DFT results

| Compound | Space group | System | Method | Remark | Result |
|---|---|---|---|---|---|
| trigonal Ca2 Pd6 Sn1 | #147 | neutral palladium vacancy, 27-atom supercell, referenced to the pure elements | r2SCAN+D3(BJ)-ATM | - | formation energy 1.3 eV |
| trigonal Ga1 H1 K1 P1 | #156 | - | LDA | doubtful: it includes the strain energy of another functional's geometry | formation energy -0.4 eV per atom |
| monoclinic Al1 O6 Sc1 Y2 | #12 | chlorine atom occupying an oxygen lattice site (3-fold site), 1-in-36 replacement | r2SCAN+D3(BJ)-ATM | - | net spin moment of the cell 1 μB; largest spin moment on one atom 0.099 μB |
| tetragonal Bi2 Ca4 Sb1 | #122 | neutral bismuth vacancy, 28-atom host supercell | MS-PBEl | - | density of states within about 0.4 eV of the Fermi level 0.362 states/eV per atom |
| tetragonal Ag3 In1 Mg4 | #123 | cadmium atom occupying an indium lattice site, 1-in-4 replacement | LDA | doubtful | density of states within about 0.4 eV of the Fermi level 0.252 states/eV per atom |
| tetragonal Co1 Ir1 Ta4(101) surface | #124 | thickness t = 3.9 Å | HSE | doubtful: it includes the strain energy of another functional's geometry | surface energy 2.9 J/m² |
| rhombohedral LiSbF6 (lithium hexafluoroantimonate) | #148 | zinc atom occupying a lithium lattice site, 1-in-4 replacement | GGA-PBEsol | doubtful | net spin moment of the cell 0.401 μB; largest spin moment on one atom 0.039 μB |
| tetragonal Ru3 Si2 W1 | #123 | - | r2SCAN+SOC | doubtful: it includes the strain energy of another functional's geometry | formation energy -0.5 eV per atom |
| NiAs-type aluminum phosphide | #194 | neutral interstitial hydrogen, 48-atom host supercell | HSEsol | - | density of states within about 0.4 eV of the Fermi level 0.068 states/eV per atom |
| Sc8SiAs3Te4 | R-3m | neutral As-on-Sc antisite (next to 3 As and 3 Te), 32-atom cell, from the pure elements | HSE | doubtful: it includes the strain energy of another functional's geometry | formation energy 3.6 eV |
| monoclinic Hf1 Mg1 O4 Zn1 | #8 | - | r²SCAN | - | theoretical band gap 3.7 eV |
| SrCa3Al4O10 | P1 | - | GGA-PBEsol | - | formation energy -3.1 eV per atom |